Simulation summary

1. porous organosilicate glass (SiCOH) with two methyl groups to three Si (modelled as Si27C18O45H54), reaction Si-CH3 + HF → Si-F + CH4 of one molecule with one Si-CH3 bond, at one 1.83 Å bond picked as typical, with the attacked Si bonded to 3 O and 1 C, and the leaving C to 3 H and 1 Si at angles of 110°, 110° and 112° to the bond: r2SCAN+rVV10 (remark: the glass is a bond-switching model) ΔE_ZPE (free gas + empty glass → pre-reactive complex) 0.08 eV, ΔE_ZPE at the TS (vs. free gas + empty glass) -0.02 eV, ZPE of products minus ZPE of reactants (free gas and empty glass as reactants, by-product removed to the gas phase) 0.04 eV
2. SiO2 in non-crystalline form, reaction Si-O + HF → Si-F + H-O of one molecule with one Si-O bond, one bond chosen as representative, 1.63 Å long, coordination 4 O at the attacked Si and 2 Si at the leaving O, angle at that O 128°: r2SCAN+rVV10 (remark: a learned potential made the glass) ΔE_ZPE (free gas + empty glass → pre-reactive complex) 0.07 eV, ΔE_ZPE at the TS (vs. free gas + empty glass) 0.02 eV, reaction-energy zero-point correction ΔZPE (free gas and pristine glass as reference) 0.11 eV
3. Al2O3 in non-crystalline form, reaction Al-O + H2S → Al-SH + H-O of one molecule with one Al-O bond, one bond selected for low TS and product energies, r = 1.88 Å, CN(attacked Al) = 5 O, CN(leaving O) = 3 Al, angles to the bond at the leaving atom 94° and 131°: r2SCAN+rVV10 (remark: a learned potential made the glass; other bonds change too) ΔE_ZPE (free gas + empty glass → pre-reactive complex) 0.13 eV
4. hydrogenated amorphous silicon carbon nitride (SiCN:H) with 39 at.% H (model composition Si36N22C28H54), reaction Si-C + H2O → Si-OH + H-C of one molecule with one Si-C bond, attack on Si bonded to 2 N and 2 C, cleaving one 1.92 Å bond to C that carries 1 H and 3 Si, at 93°, 102° and 146° to that bond, site chosen for low TS energy: r2SCAN+rVV10 (remark: the glass is a bond-switching model) ΔE_ZPE (free gas + empty glass → pre-reactive complex) 0.04 eV, ΔE_ZPE at the TS (vs. free gas + empty glass) -0.02 eV, reaction-energy zero-point correction ΔZPE (free gas and pristine glass as reference) 0.12 eV